First-principles data

GGA-PBEsol predicts that Li4ZnN2 [R-3m] has a computed lowest direct band-gap energy E_dir of 2.074 eV.
r²SCAN predicts that Mg2Cd3HgSe6 [P3m1] has a computed lowest direct band-gap energy E_dir of 0.873 eV.
DSH predicts that ordered In1.5Al0.5S3 [Cm] has a computed lowest direct band-gap energy E_dir of 2.257 eV.
HSEsol predicts that wurtzite CdSe ((10-10) biaxial strain, ε = -2%) has a computed lowest direct band-gap energy E_dir of 1.480 eV, a strain energy per atom of 5.234 meV atom⁻¹ and an average in-plane stress (σxx + σyy)/2 (tensile > 0) of -1.489 GPa. When unstrained CdSe (α, P63mc) is measured, the band gap is 1.74 eV (298 K).